DFT results

Crystal, Case, Functional, Remark, Density of states within about 0.2 eV of the Fermi energy [states/eV per atom]
AuCu3-type LaSn3 (111) surface, 13.7 Å thick film, PW91, doubtful, 0.487